Calculated properties

Task: estimate the r2SCAN+rVV10 and r2SCAN result for SnGeTe2 (Pnma, No. 62).
Answer: strongest IR peak position 116 cm-1, maximum IR mode intensity 205 km/mol, combined IR intensity of all vibrational modes 749 km/mol and highest polar LO phonon frequency 183 cm-1

Task: estimate the r2SCAN+rVV10 and r2SCAN result for K2NiF4-type rubidium tetrachlorocadmate.
Answer: strongest IR peak position 272 cm-1, maximum IR mode intensity 227 km/mol, combined IR intensity of all vibrational modes 807 km/mol and highest polar LO phonon frequency 293 cm-1

Task: estimate the r²SCAN result for CaTi2O5 (Pmmn, No. 59).
Answer: strongest IR peak position 555 cm-1, maximum IR mode intensity 2141 km/mol, combined IR intensity of all vibrational modes 8262 km/mol and highest polar LO phonon frequency 969 cm-1

Task: estimate the r2SCAN and HSE06 result for Gd2CF2 (P-3m1).
Answer: strongest IR peak position 193 cm-1, maximum IR mode intensity 2925 km/mol, combined IR intensity of all vibrational modes 5848 km/mol and highest polar LO phonon frequency 562 cm-1

Task: estimate the r²SCAN result for bismuth magnesium titanate (Bi2MgTiO6) (R3, No. 146).
Answer: strongest IR peak position 327 cm-1, maximum IR mode intensity 2581 km/mol, combined IR intensity of all vibrational modes 11817 km/mol and highest polar LO phonon frequency 711 cm-1

Task: estimate the r2SCAN+rVV10 and r2SCAN result for KBaPSe4 (Pnma, No. 62).
Answer: strongest IR peak position 436 cm-1, maximum IR mode intensity 271 km/mol, combined IR intensity of all vibrational modes 1030 km/mol and highest polar LO phonon frequency 460 cm-1

Q: What does r²SCAN give for BaNbO2(AsO4) (P21/c, No. 14)?
A: The strongest IR peak position is 689 cm-1, the maximum IR mode intensity is 932 km/mol, the combined IR intensity of all vibrational modes is 6894 km/mol and the highest polar LO phonon frequency is 927 cm-1.

Task: estimate the r2SCAN+rVV10 and r2SCAN result for iridium tribromide (IrBr3) (C2/m, No. 12).
Answer: strongest IR peak position 224 cm-1, maximum IR mode intensity 31.0 km/mol, combined IR intensity of all vibrational modes 81.0 km/mol and highest polar LO phonon frequency 230 cm-1

Task: estimate the r²SCAN result for potassium indium double tungstate (KInW2O8) (P-3m1, No. 164).
Answer: strongest IR peak position 855 cm-1, maximum IR mode intensity 4554 km/mol, combined IR intensity of all vibrational modes 7139 km/mol and highest polar LO phonon frequency 1009 cm-1

Q: What does r2SCAN+U and HSE06 give for ScTi2O5 (Cc, No. 9)?
A: The strongest IR peak position is 292 cm-1, the maximum IR mode intensity is 1419 km/mol, the combined IR intensity of all vibrational modes is 10822 km/mol and the highest polar LO phonon frequency is 796 cm-1.

Task: estimate the r²SCAN result for hexagonal BaAl2O4 (P63).
Answer: strongest IR peak position 851 cm-1, maximum IR mode intensity 658 km/mol, combined IR intensity of all vibrational modes 4281 km/mol and highest polar LO phonon frequency 944 cm-1

Task: estimate the r2SCAN and HSE06 result for 6H-perovskite Ba3LuRu2O9.
Answer: strongest IR peak position 601 cm-1, maximum IR mode intensity 4011 km/mol, combined IR intensity of all vibrational modes 16580 km/mol and highest polar LO phonon frequency 726 cm-1

Task: estimate the r2SCAN+U and HSE06 result for KNaMnO2 (Cccm).
Answer: strongest IR peak position 507 cm-1, maximum IR mode intensity 413 km/mol, combined IR intensity of all vibrational modes 1884 km/mol and highest polar LO phonon frequency 607 cm-1

Q: What does r²SCAN give for Li7NbO6 (R3)?
A: The strongest IR peak position is 304 cm-1, the maximum IR mode intensity is 2036 km/mol, the combined IR intensity of all vibrational modes is 10259 km/mol and the highest polar LO phonon frequency is 798 cm-1.

Task: estimate the r2SCAN+rVV10 and r2SCAN result for alpha-caesium tetraiodocadmate (P21/m, No. 11).
Answer: strongest IR peak position 146 cm-1, maximum IR mode intensity 52.0 km/mol, combined IR intensity of all vibrational modes 290 km/mol and highest polar LO phonon frequency 168 cm-1

Task: estimate the r2SCAN+U and HSE06 result for AgCuCrF6 (C2/c, No. 15).
Answer: strongest IR peak position 537 cm-1, maximum IR mode intensity 363 km/mol, combined IR intensity of all vibrational modes 2059 km/mol and highest polar LO phonon frequency 619 cm-1

Q: What does r²SCAN give for CaBi2SnO6 (R3)?
A: The strongest IR peak position is 287 cm-1, the maximum IR mode intensity is 1725 km/mol, the combined IR intensity of all vibrational modes is 9335 km/mol and the highest polar LO phonon frequency is 622 cm-1.

Q: What does r²SCAN give for SbB3O6 (C2, No. 5)?
A: The strongest IR peak position is 1389 cm-1, the maximum IR mode intensity is 2718 km/mol, the combined IR intensity of all vibrational modes is 10794 km/mol and the highest polar LO phonon frequency is 1530 cm-1.

Q: What does r2SCAN+U and HSE06 give for SrMg2VF8 (Cmmm, No. 65)?
A: The strongest IR peak position is 495 cm-1, the maximum IR mode intensity is 805 km/mol, the combined IR intensity of all vibrational modes is 3019 km/mol and the highest polar LO phonon frequency is 622 cm-1.

Task: estimate the r²SCAN result for anhydrous sodium thiosulfate (Na2S2O3) (P21/c, No. 14).
Answer: strongest IR peak position 1118 cm-1, maximum IR mode intensity 602 km/mol, combined IR intensity of all vibrational modes 2687 km/mol and highest polar LO phonon frequency 1175 cm-1

Task: estimate the r2SCAN+U and HSE06 result for BaCo2(PO4)2 (P-3, No. 147).
Answer: strongest IR peak position 972 cm-1, maximum IR mode intensity 4046 km/mol, combined IR intensity of all vibrational modes 8422 km/mol and highest polar LO phonon frequency 1273 cm-1

Task: estimate the r²SCAN result for LaZn2PN4 (I-42m, No. 121).
Answer: strongest IR peak position 860 cm-1, maximum IR mode intensity 3166 km/mol, combined IR intensity of all vibrational modes 9736 km/mol and highest polar LO phonon frequency 954 cm-1

Task: estimate the r2SCAN+rVV10 and r2SCAN result for C18H16N14O2Zn (P-1, No. 2).
Answer: strongest IR peak position 3242 cm-1, maximum IR mode intensity 5273 km/mol, combined IR intensity of all vibrational modes 15551 km/mol and highest polar LO phonon frequency 3382 cm-1

Task: estimate the r2SCAN+rVV10 and HSE06 result for OsOCl2 (Immm, No. 71).
Answer: strongest IR peak position 815 cm-1, maximum IR mode intensity 10170 km/mol, combined IR intensity of all vibrational modes 10516 km/mol and highest polar LO phonon frequency 950 cm-1

Q: What does r2SCAN+U and HSE06 give for CrIrF6 (R-3)?
A: The strongest IR peak position is 537 cm-1, the maximum IR mode intensity is 1589 km/mol, the combined IR intensity of all vibrational modes is 2735 km/mol and the highest polar LO phonon frequency is 674 cm-1.

Q: What does r2SCAN+U and HSE06 give for Ni3Ti3Te2O16 (Cm)?
A: The strongest IR peak position is 315 cm-1, the maximum IR mode intensity is 3042 km/mol, the combined IR intensity of all vibrational modes is 24738 km/mol and the highest polar LO phonon frequency is 788 cm-1.

Task: estimate the r2SCAN+U and HSE06 result for TaVO4 (C2/m, No. 12).
Answer: strongest IR peak position 481 cm-1, maximum IR mode intensity 2022 km/mol, combined IR intensity of all vibrational modes 8066 km/mol and highest polar LO phonon frequency 993 cm-1

Task: estimate the r²SCAN result for SrMgSi2P4 (I-4).
Answer: strongest IR peak position 449 cm-1, maximum IR mode intensity 1420 km/mol, combined IR intensity of all vibrational modes 4681 km/mol and highest polar LO phonon frequency 534 cm-1

Q: What does r2SCAN+rVV10 and r2SCAN give for Hg2SO4 (P2/c)?
A: The strongest IR peak position is 927 cm-1, the maximum IR mode intensity is 1556 km/mol, the combined IR intensity of all vibrational modes is 5117 km/mol and the highest polar LO phonon frequency is 1226 cm-1.

Task: estimate the r2SCAN+U and HSE06 result for FeSiP3O11 (R-3c, No. 167).
Answer: strongest IR peak position 1187 cm-1, maximum IR mode intensity 3135 km/mol, combined IR intensity of all vibrational modes 14846 km/mol and highest polar LO phonon frequency 1331 cm-1

Task: estimate the r²SCAN result for K4UO5 (P-1, No. 2).
Answer: strongest IR peak position 527 cm-1, maximum IR mode intensity 1318 km/mol, combined IR intensity of all vibrational modes 5034 km/mol and highest polar LO phonon frequency 664 cm-1

Task: estimate the r2SCAN+rVV10 and r2SCAN result for BiSe2 (C2/m).
Answer: strongest IR peak position 60 cm-1, maximum IR mode intensity 487 km/mol, combined IR intensity of all vibrational modes 938 km/mol and highest polar LO phonon frequency 197 cm-1